Computed values

In5PbSb3Te [P1] was studied in Boltzmann equation in r2SCAN+rVV10, where its wave-like tunneling fraction of the lattice thermal conductivity at 300 K from r2SCAN with van der Waals corrections equals 2.65 % and its mean relative phonon linewidth at 300 K (dispersion-corrected r2SCAN) equals 1.7 %.
Hg3CdTe4 [P-43m] was studied in Boltzmann equation in r2SCAN+rVV10, where its wave-like tunneling fraction of the lattice thermal conductivity at 300 K from r2SCAN with van der Waals corrections equals 14.77 % and its mean relative phonon linewidth at 300 K (dispersion-corrected r2SCAN) equals 6.4 %.
Within Boltzmann equation in r2SCAN+rVV10, hexaindium heptasulfide (In6S7) [P2_1/m] is found to have a wave-like tunneling fraction of the lattice thermal conductivity at 300 K from r2SCAN with van der Waals corrections of 32.19 %, a max-to-min anisotropy ratio of the phonon thermal conductivity at 300 K from r²SCAN BTE calculations of 2.33, a smallest principal value of the lattice thermal conductivity tensor at 300 K from the Boltzmann transport equation with r²SCAN of 0.55 W/(m K), a mean relative phonon linewidth at 300 K (dispersion-corrected r2SCAN) of 4.6 % and a BTE-calculated mean phonon thermal conductivity κph at 300 K using the r²SCAN functional of 0.85 W/(m K).
Within Boltzmann equation in r2SCAN+rVV10, AgIn2PS2 [I-4m2] is found to have a wave-like tunneling fraction of the lattice thermal conductivity at 300 K from r2SCAN with van der Waals corrections of 5.87 %, a max-to-min anisotropy ratio of the phonon thermal conductivity at 300 K from r²SCAN BTE calculations of 3.27, a smallest principal value of the lattice thermal conductivity tensor at 300 K from the Boltzmann transport equation with r²SCAN of 0.60 W/(m K), a mean relative phonon linewidth at 300 K (dispersion-corrected r2SCAN) of 3.0 % and a BTE-calculated mean phonon thermal conductivity κph at 300 K using the r²SCAN functional of 1.51 W/(m K).
Sn3GeTe4 [R3m] was studied in Boltzmann equation in r2SCAN+rVV10, where its wave-like tunneling fraction of the lattice thermal conductivity at 300 K from r2SCAN with van der Waals corrections equals 7.50 %, its max-to-min anisotropy ratio of the phonon thermal conductivity at 300 K from r²SCAN BTE calculations equals 1.05, its smallest principal value of the lattice thermal conductivity tensor at 300 K from the Boltzmann transport equation with r²SCAN equals 1.96 W/(m K), its mean relative phonon linewidth at 300 K (dispersion-corrected r2SCAN) equals 3.1 % and its BTE-calculated mean phonon thermal conductivity κph at 300 K using the r²SCAN functional equals 2.02 W/(m K).
Within Boltzmann equation in r2SCAN+rVV10, Cs3LaSb2O6 [P-3m1] is found to have a wave-like tunneling fraction of the lattice thermal conductivity at 300 K from r2SCAN with van der Waals corrections of 6.64 %, a max-to-min anisotropy ratio of the phonon thermal conductivity at 300 K from r²SCAN BTE calculations of 2.01, a smallest principal value of the lattice thermal conductivity tensor at 300 K from the Boltzmann transport equation with r²SCAN of 1.20 W/(m K), a mean relative phonon linewidth at 300 K (dispersion-corrected r2SCAN) of 2.5 % and a BTE-calculated mean phonon thermal conductivity κph at 300 K using the r²SCAN functional of 2.01 W/(m K).
Ba2TeI2 [P-3m1] was studied in Boltzmann equation in r2SCAN+rVV10, where its wave-like tunneling fraction of the lattice thermal conductivity at 300 K from r2SCAN with van der Waals corrections equals 6.05 %, its max-to-min anisotropy ratio of the phonon thermal conductivity at 300 K from r²SCAN BTE calculations equals 1.65, its smallest principal value of the lattice thermal conductivity tensor at 300 K from the Boltzmann transport equation with r²SCAN equals 0.67 W/(m K), its mean relative phonon linewidth at 300 K (dispersion-corrected r2SCAN) equals 2.7 % and its BTE-calculated mean phonon thermal conductivity κph at 300 K using the r²SCAN functional equals 0.96 W/(m K).
Within Boltzmann equation in r2SCAN+rVV10, BiSc3S6 [P2_1/m] is found to have a wave-like tunneling fraction of the lattice thermal conductivity at 300 K from r2SCAN with van der Waals corrections of 20.6 %, a max-to-min anisotropy ratio of the phonon thermal conductivity at 300 K from r²SCAN BTE calculations of 2.44, a smallest principal value of the lattice thermal conductivity tensor at 300 K from the Boltzmann transport equation with r²SCAN of 1.14 W/(m K), a mean relative phonon linewidth at 300 K (dispersion-corrected r2SCAN) of 2.7 % and a BTE-calculated mean phonon thermal conductivity κph at 300 K using the r²SCAN functional of 1.84 W/(m K).
Within Boltzmann equation in r2SCAN+rVV10, wurtz-stannite Ag2CdGeS4 is found to have a wave-like tunneling fraction of the lattice thermal conductivity at 300 K from r2SCAN with van der Waals corrections of 23.42 %, a max-to-min anisotropy ratio of the phonon thermal conductivity at 300 K from r²SCAN BTE calculations of 1.72, a smallest principal value of the lattice thermal conductivity tensor at 300 K from the Boltzmann transport equation with r²SCAN of 0.43 W/(m K), a mean relative phonon linewidth at 300 K (dispersion-corrected r2SCAN) of 4.7 % and a BTE-calculated mean phonon thermal conductivity κph at 300 K using the r²SCAN functional of 0.59 W/(m K).
Be4Te3S [P-4m2] was studied in Boltzmann equation in r2SCAN+rVV10, where its wave-like tunneling fraction of the lattice thermal conductivity at 300 K from r2SCAN with van der Waals corrections equals 0.24 %, its max-to-min anisotropy ratio of the phonon thermal conductivity at 300 K from r²SCAN BTE calculations equals 1.59, its smallest principal value of the lattice thermal conductivity tensor at 300 K from the Boltzmann transport equation with r²SCAN equals 22.21 W/(m K), its mean relative phonon linewidth at 300 K (dispersion-corrected r2SCAN) equals 0.7 % and its BTE-calculated mean phonon thermal conductivity κph at 300 K using the r²SCAN functional equals 30.97 W/(m K).
Within Boltzmann equation in r2SCAN+rVV10, PrScS3 [Pnma] is found to have a wave-like tunneling fraction of the lattice thermal conductivity at 300 K from r2SCAN with van der Waals corrections of 9.83 %, a max-to-min anisotropy ratio of the phonon thermal conductivity at 300 K from r²SCAN BTE calculations of 1.37, a smallest principal value of the lattice thermal conductivity tensor at 300 K from the Boltzmann transport equation with r²SCAN of 2.33 W/(m K), a mean relative phonon linewidth at 300 K (dispersion-corrected r2SCAN) of 1.8 % and a BTE-calculated mean phonon thermal conductivity κph at 300 K using the r²SCAN functional of 2.75 W/(m K).
Rb3LaSb2O6 [P-3m1] was studied in Boltzmann equation in r2SCAN+rVV10, where its wave-like tunneling fraction of the lattice thermal conductivity at 300 K from r2SCAN with van der Waals corrections equals 11.1 %, its max-to-min anisotropy ratio of the phonon thermal conductivity at 300 K from r²SCAN BTE calculations equals 1.73, its smallest principal value of the lattice thermal conductivity tensor at 300 K from the Boltzmann transport equation with r²SCAN equals 1.13 W/(m K), its mean relative phonon linewidth at 300 K (dispersion-corrected r2SCAN) equals 3.7 % and its BTE-calculated mean phonon thermal conductivity κph at 300 K using the r²SCAN functional equals 1.68 W/(m K).